Simulation summary

[r2SCAN+U] BaMn2UO6 (Fm-3m) (remark: the magnetic order is undecided): largest atomic magnetic moment = 4.93 μ_B, magnetization = 0.65 T, magnitude of the spin polarisation of the Fermi-level density of states = 33 %, magnetic energy difference ΔE = E_other − EFM (lowest-energy other order) = 1 meV per magnetic atom